Calculations on the (001) surface of ScFe4Si2 in P42/mnm (9.3 Å film) with DFT-LDA (remark: doubtful: it includes the strain energy of another functional's geometry) yield a surface energy per unit area of 3.23 J/m².